Q: What does r2SCAN give for HfSnGe₄Si₂O₁₆ (Cm, monoclinic) (-2% biaxial strain in the (100) plane)?
A: The mean atomic volume is 9.4 Å^3/atom.

Task: estimate the PBEsol result for NiAs-type ScTe (P6₃/mmc, hexagonal) (+3% biaxial strain in the (0001) plane, other dimensions held) (remark: doubtful).
Answer: average Fermi velocity 3.289 10⁵ m/s